Computed values

Al(001) coating on C-ended MoC(0001)
functional: r²SCAN+rVV10
remark: this method failed its lab check
interfacial cleavage energy: 6.62 J/m2
effective work of adhesion min(W_sep, 2γ_metal): 2.39 J/m2
contact angle: 0 degrees

TiSi2(111) [Fddd] on a cubic TaN(100) substrate
functional: r²SCAN+rVV10
work of separation (WoS): 1.82 J/m2
closest atomic contact across the interface: 2.03 Å
work function difference (TiSi2 minus TaN): 1.50 eV

AlAs1−xPx (x = 0.6875)–GaP heterointerface on a (001) GaP substrate
functional: HSE06 + spin-orbit coupling
E_c(GaP) - E_c(AlAs0.3125P0.6875): 0.595 eV
E_v(AlAs0.3125P0.6875) - E_v(GaP): -0.319 eV
computed bandgap of AlAs0.3125P0.6875: 1.942 eV
computed bandgap of GaP: 2.218 eV

Si(001)/CoSi2(001) heterointerface of the sevenfold type with Te atoms occupying Si sites, 2D concentration of 1.69×10¹⁴ atoms per cm²
functional: DFT (r2SCAN)
remark: the contact is strongly strained; a lone dopant may differ; an idealized interface; this method failed its lab check
ΔE (substituting for Si in bulk CoSi2, relative to the main interface site): 1.16 eV

amorphous SiO2/largely crystalline HfO2 with an oxide layer whose cations are 75% Al and 25% B
functional: DFT (r2SCAN)
remark: a learned potential made the glass
shift in threshold voltage: 0.130 V
thickness increase: 1.997 Å
ΔE per cation vs. crystalline oxide: 0.375 eV

Pt2Te3(0001) on an YCuS2(001) substrate
functional: r²SCAN+rVV10
closest atomic contact across the interface: 2.55 Å
dipole-induced potential shift at the interface: -0.26 eV

Pt(001) coating on Ti-ended Ti2AlN(0001)
functional: r²SCAN+rVV10
equilibrium interface separation d_eq: 2.00 Å

ZrB2(10-11) on a MgO(100) substrate
functional: r²SCAN+rVV10
remark: this method failed a lab check: work of separation
work of separation (WoS): 1.19 J/m2

R-3m RbLaO2(0001) on I41/a CaZnF4(112)
functional: r²SCAN+rVV10 with HSE06 band edges
E_v(RbLaO2) - E_v(CaZnF4): 6.84 eV
E_c(RbLaO2) - E_c(CaZnF4): 3.77 eV

WB2(0001)/Zr3GeO8(101) interface
functional: r²SCAN+rVV10 with HSE06 band edges
remark: this method failed a lab check: a barrier's change between two metals on one substrate
Φ_Bn: 1.17 eV
Φ_Bp: 4.55 eV

MoSi2(001)/B6P(10-11) interface
functional: r²SCAN+rVV10 with HSE06 band edges
remark: this method failed a lab check: a barrier's change between two metals on one substrate
Φ_Bn: 1.80 eV
Φ_Bp: 1.40 eV

P-4m2 AlGaAs2(112) [zincblende (110)] on Fm-3m NaI(110)
functional: r²SCAN+rVV10
work of separation (WoS): 0.27 J/m2
closest atomic contact across the interface: 2.80 Å
dipole-induced potential shift at the interface: 1.02 eV

amorphous Hf0.9Sr0.1O1.9/monolayer MoS2 heterojunction
functional: r²SCAN with hybrid band edges
remark: a learned potential made the glass; this method failed its lab check
conduction band offset (CBO, Hf0.9Sr0.1O1.9 relative to MoS2): 2.773 eV
valence band offset (VBO, barrier for holes): 1.268 eV

YScO3(100) on an InS(100) substrate
functional: r²SCAN+rVV10
work of separation (WoS): 0.57 J/m2
closest atomic contact across the interface: 2.22 Å
dipole-induced potential shift at the interface: -1.27 eV

vertical InSe/PdSe2 heterostructure of monolayers
functional: HSE06 with r²SCAN's spin-orbit shift
computed bandgap of PdSe2: 2.252 eV
computed bandgap of InSe: 2.388 eV

WIr3/CdTe(001) interface
functional: r²SCAN with HSE06 band edges
remark: this method failed its lab check
Φ_Bn: 0.78 eV
Φ_Bp: 0.47 eV

Fe(110) coating on Zr-ended CaZrO3(010)
functional: r²SCAN+rVV10
equilibrium interface separation d_eq: 1.55 Å

P63/mmc Ti(0001) on C2/m Ga4GeO8(20-1)
functional: r²SCAN+rVV10
closest atomic contact across the interface: 2.00 Å
dipole-induced potential shift at the interface: -1.63 eV

InAs/InAs0.75Sb0.25 on GaSb(001)
functional: HSE06 + spin-orbit coupling
E_c(InAs0.75Sb0.25) - E_c(InAs): 0.070 eV
E_v(InAs) - E_v(InAs0.75Sb0.25): -0.273 eV
computed bandgap of InAs: 0.263 eV
computed bandgap of InAs0.75Sb0.25: 0.059 eV

V2AlC/SiGe(110) interface
functional: DFT (r2SCAN)
interfacial energy per unit area (γ_int): 0.79 J/m2

CaSi2/GaN(0001) interface
functional: r²SCAN with HSE06 band edges
remark: this method failed its lab check
Φ_Bn: -0.09 eV
Φ_Bp: 3.24 eV

Bi4Si3O12(100) on a 4H SiC(11-20) substrate
functional: r²SCAN+rVV10
work of separation (WoS): 1.40 J/m2
closest atomic contact across the interface: 1.65 Å
dipole-induced potential shift at the interface: -0.94 eV

P63/mmc V2AlC(0001) on Ima2 Ca2Al2O5(010)
functional: r²SCAN+rVV10
remark: this method failed a lab check: work of separation
work of separation (WoS): 2.35 J/m2

Pd(001) coating on Sr-ended SrZrO3(101)
functional: r²SCAN+rVV10 with HSE06 band edges
Φ_Bn: 2.51 eV